First-principles data

| Formula | Case | Theory | Remark | Transition level above valence band of amorphous La2O3 (+1/0) [eV] | Transition level below conduction band of amorphous La2O3 (+1/0) [eV] | Transition level above valence band of amorphous SiO2 (+1/0) [eV] | Transition level below conduction band of amorphous SiO2 (+1/0) [eV] |
|---|---|---|---|---|---|---|---|
| missing O atom near the interface of amorphous La$_{2}$O$_{3}$ with amorphous SiO$_{2}$ | site in the amorphous SiO$_{2}$ film, 5.8 Å off interface 2, CN = 2 (Si) | HSE06 | one site in one model; a metastable level; this method missed its lab check | 1.31 | 3.42 | 3.52 | 3.95 |